First-principles data

With r2SCAN+rVV10, we obtain for a (121)-oriented Ba8As5Cl surface [I-4] (remark: perhaps lowered by a distortion) a surface energy of 0.66 J/m2.

Calculations on a (11-21)-oriented MoAs surface [P-6m2] with r2SCAN+rVV10 yield a surface energy of 1.99 J/m2.

Calculations on a (0001)-oriented 2H-NbS2 surface with r2SCAN+D4 yield a surface energy of 0.16 J/m2.

With r2SCAN, we obtain for a (100)-oriented CaCu16Cd7Si8S32 surface [Cm] a surface energy of 0.24 J/m2.

With r2SCAN+rVV10, we obtain for a (120)-oriented AgCuIn2Te2Se2 surface [C2] a surface energy of 0.47 J/m2.

Calculations on a (10-14)-oriented ordered GeTe0.5Se0.5 surface [R3m] with r2SCAN+rVV10 yield a surface energy of 0.35 J/m2.

Calculations on the (11-20) surface of MgHg8Zn7O16 [R-3m] with r2SCAN yield a surface energy of 0.51 J/m2.

With r2SCAN, we obtain for a (010)-oriented ZrVO4 surface [P2/c] a surface energy of 0.98 J/m2.

With r2SCAN+rVV10, we obtain for a (20-1)-oriented Cs5Bi4 surface [C2/m] (remark: perhaps lowered by a distortion) a surface energy of 0.25 J/m2.

Calculations on a (001)-oriented SrSc2Pt3 surface [P4/mmm] with r2SCAN yield a surface energy of 0.77 J/m2.

Calculations on a (010)-oriented Pd3CuGa surface [Cmmm] with r2SCAN yield a surface energy of 1.48 J/m2.

Calculations on a (30-31)-oriented ZrTi2 surface [P6/mmm] with r2SCAN+rVV10 yield a surface energy of 2.27 J/m2.